{"compound": "free-standing ZrO2 slab (parent phase: monoclinic P21/c, orientation: (-101), cation layers: 8)", "system": "NH substituted for O on both faces, 1 per face per 35 Å² cell", "method": "HSE06 on r²SCAN+rVV10 geometries", "remark": "not checked against measurements; sensitive to the arrangement of H; the k-mesh can miss a band edge", "ionisation energy (mean of both faces) [eV]": 6.18, "electron affinity (mean of both faces) [eV]": 1.65, "calculated band gap (counting any surface states) [eV]": 4.53}
{"compound": "free-standing HfO2 slab (parent phase: monoclinic P21/c, orientation: (110), cation layers: 8)", "system": "38 Å² surface cell, 4 H2O added to each of the top and bottom faces", "method": "r²SCAN+rVV10", "remark": "not checked against measurements; some molecules are loosely bound and turn easily; sensitive to the arrangement of H; the k-mesh can miss a band edge", "ionisation energy (mean of both faces) [eV]": 6.72, "electron affinity (mean of both faces) [eV]": 1.96, "calculated band gap (counting any surface states) [eV]": 4.76}
{"compound": "vacuum-separated Hf0.5Zr0.5O2 (011) slab containing 8 cation planes and constructed from the non-centrosymmetric orthorhombic structure (space group Pca2_1)", "system": "polar along c, Hf and Zr ordered in alternate layers, positive face carrying 1 extra OH⁻ and negative face 1 extra H⁺ per 37 Å²", "method": "one-shot HSE06 on r²SCAN+rVV10 orbitals and geometries", "remark": "this method missed its lab check; sensitive to the arrangement of H; the k-mesh can miss a band edge", "ionisation energy (from the bulk band edge, polarization's positive face) [eV]": 8.15, "ionisation energy (from the bulk band edge, polarization's negative face) [eV]": 6.90}
{"compound": "(001)-oriented freestanding β-Ga2O3 (C2/m) film 6 cation layers thick", "system": "orientation referred to a 12.2 Å × 3.0 Å × 5.8 Å cell, 2×1 periodic cell, after adsorption of 4 H2O per 37 Å² on each face", "method": "one-shot HSE06 on r²SCAN+rVV10 orbitals and geometries", "remark": "this method missed its lab check; some molecules are loosely bound and turn easily; sensitive to the arrangement of H; the k-mesh can miss a band edge", "ionisation energy (from the bulk band edge, mean of both faces) [eV]": 8.18}